thermal ALD of Rh on Rh(211) from Rh(CH2CHCH2)3, then NH3, doses: 10 Pa for 2 s then 100 Pa for 10 s, with 5 s purges / a mean-field microkinetic model on r2SCAN+rVV10//rev-vdW-DF2 (worse than guessing on published processes) (remark: this model missed its lab check; every site acts as a step edge in the model; the precursor already loosens a ligand as it lands; the model has no sink for the precursor's carbon, so any that stays limits growth; the slab's lower magnetic state isn't used; no growth of Rh, with solid C favoured; that may be false, as this functional puts deposition too far uphill; not yet steady) / net Rh atom uptake per ALD cycle at 200 °C: 0.011 atoms/nm²
thermal ALD of RhSi on Si-terminated MnP-type RhSi(011) (axes b < a < c) from RhH(PF3)4, then SiH4, doses: 10 Pa for 2 s then 100 Pa for 10 s, with 5 s purges / a mean-field microkinetic model on optB88-vdW//rev-vdW-DF2 (worse than guessing on published processes) (remark: this model missed its lab check; growth from the precursor alone may be false; no growth of RhSi, with solid SiP favoured; that may be false, as this functional puts deposition too far uphill; not yet steady) / net Rh atom uptake per ALD cycle at 200 °C: 0.036 atoms/nm² / net Si atom uptake per ALD cycle at 200 °C: 0.048 atoms/nm²